Simulation summary

AuBa3Ca (Pm-3m, #221) by DFT-r2SCAN -> elastic constant (C11) 29.9 GPa, elastic constant (C12) 10.2 GPa, elastic constant (C44) 8.0 GPa
Ag3Zn7Ga (P3m1) by DFT-r2SCAN -> formation energy 0.06 eV per atom
Mo5Nb6Ru (Immm, #71) by DFT-r2SCAN -> mean Bader basin volume (Nb) 14.7 Å³, mean Bader basin volume (Mo) 18.1 Å³, mean Bader basin volume (Ru) 19.7 Å³
Al2IrPt (Cmmm, #65) by DFT-r2SCAN -> volume 13.9 Å³ per atom
AtBr7Nb3 (P3m1, #156) by r2SCAN+rVV10 -> electron effective mass 6.40 electron masses
Co8Zn (I4/mmm, #139) by DFT-r2SCAN -> interband ε2 (3 eV) 15, interband ε2 (5 eV) 4.3
BrGaTe (Cmc2_1, #36) by r2SCAN+rVV10 -> electron mass within layers 0.32 m_e, electron density of states mass 1.1 m_e, effective density of conduction states at 300 K 2.8e+19 per cm³, distance to the next conduction band 0.08 eV, hole mass 0.77 m_e, hole mass within layers 0.57 m_e
AuBa2Pd4Sn3 (P-4m2, #115) by DFT-r2SCAN -> absorption of a small sphere in water (400 to 700 nm) 30 μm²/μm³, absorption of a small sphere in water (700 to 1350 nm) 6.7 μm²/μm³
Sc2Hf3TaN6 (C2/m) by DFT-r2SCAN -> mean Bader basin volume (Sc) 8.6 Å³, mean Bader basin volume (Hf) 10.8 Å³, mean Bader basin volume (Ta) 12.1 Å³, mean Bader basin volume (N) 12.3 Å³
In3Rh4Zn (P4/mmm, #123) by DFT-r2SCAN -> absorption of a small sphere in water (400 to 700 nm) 19 μm²/μm³, absorption of a small sphere in water (700 to 1350 nm) 6.0 μm²/μm³
IrMg6Pt2 (P-3m1, #164) by DFT-r2SCAN -> states at the Fermi level 0.33 per eV per atom
B20 FeGe (P213) by DFT-r2SCAN -> interband ε2 (0.5 eV) 56, interband ε2 (0.75 eV) 36, interband ε2 (1 eV) 24, interband ε2 (1.25 eV) 25, interband ε2 (1.5 eV) 24, interband ε2 (2 eV) 22
F8OPa2 (C2/m, #12) by DFT-HSE06 -> theoretical band gap 5.51 eV
MgMn3TiO8 (C2/m) by r2SCAN+U -> largest spin moment within a sphere 4.26 μB
Li2ZnGeBr6 (P1) by r2SCAN+rVV10 -> hole mass (at 9° from [111]) 0.99 m_e, hole mass (at 17° from [01−1]) 2.7 m_e, hole mass (at 11° from [1−1−1]) 3.8 m_e
Ag5Hf (C2/m, #12) by DFT-r2SCAN -> volume 17.9 Å³ per atom